Calculated properties

tetragonal titanium aluminide (P4/mmm, No. 123), L1₀, uniaxial strain perpendicular to (100), in-plane lattice clamped by DFT (r2SCAN) (remark: run without spin, though a magnetic state lies lower at the highest stress; past the first instability in r2SCAN) => minimum eigenvalue of the acoustic tensor at 21% tensile strain 4.3 GPa
the gas-phase dissociation BCpMe2⁻ → BMe2 + Cp⁻ by ωB97M-V//ωB97X-D3(BJ) (remark: not checked against measurements) => dissociation energy D_0 1.95 eV
reaction IrF6* + H* → IrF5* + HF* on Si-terminated IrSi(011) (axes b < a < c) precovered with 10.2 H per nm², 1.57 nm² surface supercell by r²SCAN+rVV10//rev-vdW-DF2 (remark: the same calculation in rev-vdW-DF2 missed its lab check on clean surfaces' barriers; the barrier may be too low, as DFT didn't follow the whole path; DFT didn't follow the whole path; further bonds break past the saddle) => transition-state energy relative to the separately adsorbed reactants 1.86 eV
product complex of the gas-phase ligand exchange TiCpCl3 + Zn(C2H5)2 → Ti(C2H5)CpCl2 + Zn(C2H5)Cl, 2S+1 = 1 by PBE0-D3(BJ)//ωB97X-D3(BJ) (remark: not checked against measurements) => ΔH_298 with respect to the isolated reactants -52.7 kJ/mol
polar orthorhombic hafnium oxide (Pca21, No. 29), Zr–Si complex (Zr_{Hf}–Si_{Hf}), charge -1, spin 1/2, about C1 symmetry, nucleus: Si with 3 O at 1.68 to 1.71 Å, part of the defect and with the most spin by DD-PBE0 on HSE06 geometries (remark: the electron may be partly the host's own) => site spin magnetisation (Voronoi-cell integration) 0.596 electrons
amorphous Cu50Zr50 with one added P atom, seeded in the largest open-volume sites and relaxed, site-averaged by RPBE on r²SCAN geometries (remark: not checked against measurements; a learned potential made the glass; some hops end in hardly any well) => E_sol at the TS of the minimum-barrier hop (vs. bulk P) -1.23 eV
amorphous In-Ga-Zn-O (In:Ga:Zn = 3:2:1), O atom (bonded to 2 In, 1 Ga and 1 Zn; 3.95 Å from the defect) at an O vacancy holding one H (charge -1; as H on metal; the missing O was bonded to 2 In and 1 Ga; nearest metals In at 1.9 Å, In at 2.1 Å, Ga at 2.4 Å, Ga at 3.3 Å and Ga at 3.4 Å) by DFT (r2SCAN) (remark: not checked against measurements; a learned potential made the glass; it may ionize in a larger cell; metals trap two of the electrons, and in HSE06 such forms are almost never as stable as charge +1; without the cell's charged background, about 0.2 eV higher per unit of positive charge; with the core hole its sign may differ) => initial-state O 1s core-level shift (CLS) from the mean O binding energy in the defect-free film 0.28 eV, O 1s binding energy shift in the initial-state approximation, relative to the same atom without the defect -0.04 eV
H out-diffusion at the ferromagnetic Ni(111) surface, re-emergence of the weakest-bound H (14.7 nm⁻², 7/cell) from the most stable site up to 2.15 Å under the surface to the most stable surface site, other adatoms remaining on top, no tunneling by rev-vdW-DF2 + harmonic transition-state theory (remark: not checked against measurements; the saddle leads to a state with another adatom moved) => decimal logarithm of the rate constant k in reciprocal seconds at 200 °C 10.2, decimal logarithm of the rate constant k in reciprocal seconds at 300 °C 10.7, decimal logarithm of the rate constant k in reciprocal seconds at 400 °C 11.0
the reaction RhCl(PF3)2* → Rh(PF3)2* + Cl* on Rh(111) precovered with 7.6 CO per nm², 1.57 nm² cell by harmonic transition-state theory on optB88-vdW//rev-vdW-DF2 (remark: the same calculation in rev-vdW-DF2 missed its lab check on clean surfaces' barriers; may be too fast, as any rise to the separated fragments isn't counted) => base-10 logarithm of the forward reaction rate constant in s⁻¹ at 200 °C 10.4, base-10 logarithm of the forward reaction rate constant in s⁻¹ at 300 °C 10.8, base-10 logarithm of the forward reaction rate constant in s⁻¹ at 400 °C 11.1, common logarithm of the reaction probability per surface collision from the gas phase at 300 °C, layer blocking not included 0.0
bare (110)-oriented tungsten surface, Si atom (bonded to 4 W of the surface) of reacted SiI4 (split into Si (on W) and 4 × I (on W)), adsorbed at a surface density of 0.88 × 10¹⁴ per cm² by r²SCAN on r²SCAN+rVV10 geometries (remark: other products may be lower) => Q_Bader of Si (ground state) -0.24 e, Bader charge of Si with the core hole (hole charge included) -0.80 e, Bader electrons gained by the adsorbate upon core-hole creation (overestimates the charge transfer) 1.54
gaseous AsCl2(NCO), name: dichloro(isocyanato)arsine by binary-encounter-Bethe (BEB) theory on G0W0 levels//ωB97X-D3(BJ) (remark: not checked against measurements) => electron energy at the ionization cross section maximum 75 eV
4H-SiC (P63mc), Mg on Si's site next to Sc on Si's site, 4H polytype, charge 0, spin 3/2, on the hexagonal site of Si and the quasi-cubic site of Si, about Cs symmetry, nucleus: Si with 4 C at 1.85 to 1.89 Å, 3.49 Å from the atom with the most spin, mean of 2 alike by PBEsol on HSE06 geometries (remark: the ground state is unsure) => site spin magnetisation (Voronoi-cell integration) 0.008 electrons
reaction SiH2I2* → SiHI2* + H* on Si-terminated tetragonal MoSi2(112) precovered with 1.8 C6H6 per nm², 1.65 nm² surface supercell by r²SCAN+rVV10//rev-vdW-DF2 (remark: not checked against measurements; an adsorbed state may be short-lived) => ΔE_rxn (species adsorbed separately) -0.94 eV
a shorted capacitor of polar (Pca21) Hf0.5Zr0.5O2 (111) between Ir(111) electrodes, 6 cation planes thick, ordered alloy, fcc Ir strained to fit the film, abrupt single-domain model, polarization counted from cubic fluorite, with 1 O removed for each outermost cation at its top interface by RPBE on r²SCAN+rVV10 geometries (remark: not checked against measurements) => average electron barrier of the two contacts, poled up minus poled down -0.22 eV, energy difference between polarization states (up minus down) 0.33 J m-2
H-passivated Ge(111) surface with one H bonded to each top-layer Ge, band of the Ge-H stretch of GeH bonded to three Ge (the higher in wavenumber of 2 such; 2 modes per cell) at the reacting site after the step Ge-H* + SiMe3(NMe2) → Ge-SiMe3* + HNMe2, 1.2 nm² supercell by r²SCAN+rVV10 (remark: the product may have lower forms) => intensity-weighted mean harmonic frequency 2070 cm⁻¹, band position with Morse anharmonic correction 1990 cm⁻¹, harmonic wavenumber after deuteration (H → D) 1473 cm⁻¹
ZB gallium arsenide, W interstitial, total magnetic moment 2 μB for q = +2 and 1 μB for q = +1 by DFT (r2SCAN) => mass-weighted atomic displacement between the relaxed +2 and +1 charge states 2.95 amu^½ Å, ΔR_max between charge states +2 and +1 0.13 Å
HZO (Pc, No. 7), W–Al complex (W_{Hf}–Al_{Hf}), polar orthorhombic phase, Hf and Zr in alternate (001) planes, charge 0, spin 1/2, about C1 symmetry, nucleus: Al with 6 O at 1.89 to 2.13 Å, part of the defect, 3.76 Å from the atom with the most spin by r²SCAN on HSE06 geometries => site spin magnetisation (Voronoi-cell integration) 0.000 electrons
interstitial Ir impurity in hydrogenated silicon nitride dielectric (amorphous SiN:H, [H] = 20 at.%), charge state q = +1, arithmetic mean over cells by DFT (r2SCAN) (remark: the glass is a bond-switching model) => Bader charge of Ir at the start of migration -0.30 e, total magnetic moment in the initial state of migration 0.0 Bohr magnetons, distance from Ir to its nearest atom at the start of migration 1.56 Å, E_strain of the glass (initial state of migration) 5.42 eV
amorphous Si3N4 with 4.3 F and 4.3 NH per nm², surface Si atom (bonded to 4 N, and to N of the adsorbate; 1.4 Å below the adsorbate-free surface's top heavy atom) beside intact adsorbed Hf(NMe2)4, coverage 0.86 per nm² by HSE06 ΔSCF on r²SCAN+rVV10 geometries (remark: its lab check passed, but had no case like this; one small patch, and a learned potential made the glass; the surface is metastable, as it has a lower form) => BE(Si 2p3/2) relative to E_vac of the surface prior to adsorption (single-line experimental calibration) 107.23 eV, EB(Si 2p3/2) − EB(substrate Si 2p3/2) 0.14 eV
reaction NiCp(NO)(g) + 2 SiH3N(CH3)2(g) → NiSi2(s) + 2 CH3NCH2(g) + 3/2 C2H2(g) + HCN(g) + CO(g) + 9/2 H2(g) by rev-vdW-DF2 (remark: this method missed its lab check, putting depositions too far uphill) => electronic reaction energy ΔEr 5.06 eV, free energy change of the reaction at 200 °C, 1 bar of each gas -0.32 eV, free energy change of the reaction at 300 °C, 1 bar of each gas -1.27 eV, free energy change of the reaction at 400 °C, 1 bar of each gas -2.24 eV
monoclinic ZrO2 (P21/c), Ge on Zr's site next to Y on Zr's site, in its lowest form at each charge by DFT (r2SCAN) (remark: the pair may not be bound; not checked against measurements) => relaxation volume in charge state -3 with the Fermi level at the valence band maximum 19.1 Å3, Ω_rel for q = -3 with EF at the conduction-band minimum 18.7 Å3, sensitivity of the defect formation energy to biaxial tensile strain in the (001) plane, charge state -3, electron chemical potential at the VBM -316 meV/%, strain coefficient of the formation energy for uniaxial stress along [100], tension positive, charge state q = -3, EF = VBM -209 meV/%
cubic magnesium oxide (Fm-3m, No. 225), Sc–B complex (Sc_{Mg}–B_{Mg}), q = -1, point group Cs by PBEsol at r²SCAN's lattice => B–O bond length at the defect 1.390 Å
gaseous La(OAc)3, name: tris(acetato)lanthanum by G0W0@ωB97X-D3(BJ)//ωB97X-D3(BJ) (remark: not checked against measurements) => binding energy of the occupied level numbered 13 from the HOMO, degenerate sets counted once 25.7 eV, binding energy of the occupied level numbered 14 from the HOMO, degenerate sets counted once 30.2 eV, binding energy of the occupied level numbered 15 from the HOMO, degenerate sets counted once 33.2 eV
WH3(O)F + BH3 → WH4(O) + BH2F (gas-phase ligand exchange) by collision-limit rate theory on ωB97M-V//ωB97X-D3(BJ) (remark: not checked against measurements; no saddle was found, and the real rate may be far lower) => upper bound on log10 k_HPL at 100 °C (k in cm³/molecule/s) -15.0, upper bound on log10 k_HPL at 200 °C (k in cm³/molecule/s) -13.6, upper bound on log10 k_HPL at 300 °C (k in cm³/molecule/s) -12.7, upper bound on log10 k_HPL at 400 °C (k in cm³/molecule/s) -12.0